Compound & Symmetry & Functional & Remark & Energy relative to the composition-weighted average of Sc$_2$AlIn$_3$N$_6$ and Sc$_2$AlGa$_3$N$_6$ in their C2/m forms [meV per atom] \\
\hline
monoclinic Sc$_2$AlIn$_2$GaN$_6$ & C2, No. 5 & PBE & doubtful: it includes the strain energy of another functional's geometry & 16.52 \\